Simulation summary

| crystal | symmetry | system | functional | remark | energy of substitution [eV] |
|---|---|---|---|---|---|
| SnSiGe2 | P-4m2 | Ga substituting for Si (site 2 of 2), 1 in 6 | r2SCAN+SOC | doubtful: it includes the strain energy of another functional's geometry | -0.1 |
| CaPt3B | P-6m2 | Ga substituting for B, 1 in 6 | r²SCAN | - | -0.1 |
| A15 AuV₃ | - | point defect Mg_Au, 1 out of 8 | r2SCAN+SOC | - | 1.7 |
| SnPtBaGe₂ | I4mm | point defect Ag_Pt, 1 out of 5 | vdW-DF3-opt2 | doubtful: it includes the strain energy of another functional's geometry | 1.3 |
| FeCaSrBaO₆ | F4̄3m | point defect Sc_Ca, 1 out of 4 | LDA | doubtful: it includes the strain energy of another functional's geometry | -3.7 |
| HfFeCoGa | F-43m | Sn substituting for Ga, 1 in 8 | PET-MAD-S 1.6 (machine-learned potential) | - | 0.8 |
| ZnHgTe₂ | P3m1 | point defect Sb_Te (next to 4 Hg), 1 out of 16 | LDA | - | 0.7 |
| Lu3Pd4 | R-3 | Au substituting for Pd (site 2 of 3), 1 in 16 | r²SCAN | - | 0.3 |